Si(110) surface capped with one H per outermost atom and then modified by adding HF at an areal density of 1.6 nm⁻², recoil ejection of H from the surface, H coordinated to 1 Si of the surface and sitting 0.71 Å below the top atom, one run after a 4.434 eV kick straight out along the normal, lateral cell area 1.25 nm², 0 K by r2SCAN molecular dynamics -> F_restoring on H at t = 1.88 fs 1.65 eV/Å, F_restoring on H at t = 3.95 fs 2.72 eV/Å, F_restoring on H at t = 6.54 fs 2.56 eV/Å, F_restoring on H at t = 10.15 fs 0.95 eV/Å, F_restoring on H at t = 14.98 fs 0.43 eV/Å, F_restoring on H at t = 22.2 fs 0.16 eV/Å
Ge(100)-(2×1), with one H on each dimer atom, recoil ejection of H from the surface, kick along the outward normal to the H atom, which has 1 H-Ge bond to the surface and is outermost, 1.28 nm² cell at 0 K, one trajectory after a recoil of 3.311 eV by r2SCAN molecular dynamics -> F_restoring on H at t = 2.26 fs 2.62 eV/Å, F_restoring on H at t = 5.24 fs 2.13 eV/Å, F_restoring on H at t = 9.65 fs 0.70 eV/Å, F_restoring on H at t = 15.81 fs 0.29 eV/Å